Computed values

We ran HSE06 on r²SCAN geometries on an In atom (neighbours O at 2.09, 2.10, 2.19, 2.20 and 2.22 Å; nearest metal Zn at 3.25 Å; 3.51 Å from the defect) at an O vacancy (charge +1; the missing O was bonded to 3 Ga; nearest metals Ga at 1.8 Å, Ga at 2.0 Å, Ga at 2.4 Å, Ga at 2.8 Å and Zn at 3.4 Å) in amorphous InGaZnO4 generated with a cooling rate of 3 K/ps (remark: not checked against measurements; a learned potential made the glass; this method's Ga and In couplings were 30 to 70% too small in two measured radicals; the isotropic part lacks core polarization; this form is never the stable one in HSE06) and found that its isotropic hyperfine interaction with the indium-115 nucleus is -27.2 MHz, its ¹¹⁵In HFCC (smallest-magnitude principal component) is -26.7 MHz, its intermediate-magnitude principal value of the ¹¹⁵In hyperfine tensor is -27.1 MHz and its largest-magnitude principal value of the ¹¹⁵In hyperfine tensor is -27.9 MHz.